At the TASK level, nitrogen on the oxygen site near the Al₂O₃/GaN(0001) interface (depth 1.1 Å in a-Al₂O₃ from interface 2 with the N face (0001̄) of GaN, site with 3 Al neighbours) (remark: one site in one model; the same calculation in HSE06 missed its lab check) shows an Et − Ev (0/-1), GaN of 1.35 eV.

At the HSE06 level, the oxygen vacancy with an added chlorine atom near the interface of SiO₂ deposited on the polar faces of GaN (interface 1, GaN (0001) (Ga face)/amorphous SiO₂, d = 0.7 Å into the SiO₂) (remark: one site in one model; a metastable level; includes a wider rearrangement of the stack; this method missed its lab check) shows an Et − Ev (0/-1), GaN of 2.52 eV.

At the HSE06 level, a Si dangling bond (backed by three N) after F addition, near the interface of Si₃N₄ on the polar faces of GaN (interface 2, GaN (0001̄) (N face)/amorphous Si₃N₄, d = 1.0 Å into the Si₃N₄) (remark: one site in one model; the glass itself may hold the carrier; a lower structure may be missing; involves a charge at which the stack's own anions bond to each other; the carrier is trapped on other atoms nearby; this method missed its lab check) shows an Et − Ev (+2/+1), GaN of 0.32 eV.

According to HSE06, interstitial H near the interface of pseudomorphic Al0.5Ga0.5N on GaN(0001) (5.1 Å into the GaN from interface 2, the N face, (000-1), of GaN against Al0.5Ga0.5N, bonded to 1 N at charge +1, bonded to 3 Ga at charge -1) (remark: one site in one model; one charge is only metastable; its depth differs with its charge; this method missed its lab check) has an Et − Ev (+1/0), GaN of 3.84 eV, an E_CBM(GaN) − ε(+1/0) of -0.63 eV, an Et − Ev (+1/0), Al₀.₅Ga₀.₅N of 4.08 eV and an E_CBM(Al₀.₅Ga₀.₅N) − ε(+1/0) of 0.07 eV.

According to HSE06, V_Ga near the Al₂SiO₅/GaN(0001) interface (d = 0.8 Å from interface 1 into GaN, (0001) Ga-face of GaN abutting Al₂SiO₅, NN: 3 N + 1 O) (remark: one site in one model; a metastable level; the defect moves or rebonds away from this site; includes a wider rearrangement of the stack; not converged with the cell's size; this method missed its lab check) has an Et − Ev (+3/+2), GaN of 1.49 eV, an E_CBM(GaN) − ε(+3/+2) of 1.73 eV, an ε(+3/+2) − E_VBM, a-Al₂SiO₅ of 2.27 eV, a depth of the (+3/+2) defect level below the conduction band edge of amorphous Al₂SiO₅ of 3.45 eV, an Et − Ev (+2/+1), GaN of 1.23 eV and an E_CBM(GaN) − ε(+2/+1) of 1.98 eV.